With r2SCAN+rVV10 with HSE06 band edges, we obtain for Cmcm Sr3Sn2O7(100) on F-43m ZnSe(100) a valence offset (film less substrate) of -1.84 eV and a conduction offset (film less substrate) of -0.05 eV.